Calculated properties

[r2SCAN] Y2CoRuZn (Imm2, orthorhombic): net magnetization = 0.00 μB/atom
[r2SCAN] Co3Al4 (R-3m, rhombohedral): net magnetization = 0.43 μB/atom
[r2SCAN] BaNi4Au8 (I4/mmm, tetragonal): net magnetization = 0.00 μB/atom
[r2SCAN] V2IrPd (Pmmn, orthorhombic): net magnetization = 0.00 μB/atom
[r2SCAN] V3Cr2Ga2 (C2/m, monoclinic): net magnetization = 0.00 μB/atom
[r²SCAN+U+rVV10] NaTl2MnBr6 (P-1): net magnetization = 0.40 μB/atom
[r²SCAN+rVV10] Ca2CeN2 (R-3m, rhombohedral): net magnetization = 0.13 μB/atom
[r2SCAN] CeAm2O6 (P-3m1, trigonal): net magnetization = 1.11 μB/atom
[r2SCAN] Sr2LuOsO6 (P2_1/c, monoclinic): net magnetization = 0.00 μB/atom
[r2SCAN] Ni9Al2Si (P4/mmm): net magnetization = 0.18 μB/atom
[r2SCAN] TiNi6In (P4/mmm, tetragonal): net magnetization = 0.07 μB/atom
[r²SCAN+U] CaCu3(P2O7)2 (P2_1/c, monoclinic): net magnetization = 0.05 μB/atom